First-principles data

Zn4Pt3RhLa2 (P-4m2, no. 115) was studied in r²SCAN, where its electrons per atom (filled shells, Pt 5d) equals 9.2, its band centre from the Fermi level (filled shells, Pt 5d) equals -3.35 eV, its electrons per atom (filled shells, Zn 3d) equals 10 and its band centre from the Fermi level (filled shells, Zn 3d) equals -7.31 eV.
Within r²SCAN, Rh7Ta3 (C2/m, no. 12) is found to have a permittivity at 633 nm (ε1) of 11 and a permittivity at 633 nm (ε2) of 32.
Within r2SCAN with spin–orbit coupling, Ca(N3)2 (Fddd) is found to have a valence spin splitting of 0.00 meV, a valence spin splitting coefficient α of 0.00 eV Å, a conduction spin splitting of 0.00 meV and a conduction spin splitting coefficient α of 0.00 eV Å.
Ga2MgSrSi (Imm2, no. 44) was studied in r²SCAN, where its electrons per atom (filled shells, Ga 4s) equals 1.2, its band centre from the Fermi level (filled shells, Ga 4s) equals -7.00 eV, its electrons per atom (filled shells, Ga 4p) equals 2.7, its band centre from the Fermi level (filled shells, Ga 4p) equals -3.27 eV, its electrons per atom (filled shells, Si 3p) equals 3.5 and its band centre from the Fermi level (filled shells, Si 3p) equals -3.05 eV.